According to DFT (LDA), BaBrHS (P6₃mc, hexagonal) has an atomic volume of 27.1 Å³/atom.
At the DFT (LDA) level, Hf₃MoRu₂ (P4/mmm, tetragonal) shows a mean density of states in a window of roughly ±0.2 eV centred on EF of 0.634 states/eV per atom.
According to DFT-PBEsol, AlKS₂ (C2, monoclinic) has a bulk modulus B of 17 GPa.
According to DFT-PBEsol, Ag₂LaSi₂ (P4/mmm, tetragonal) has a calculated band gap of 0.00 eV.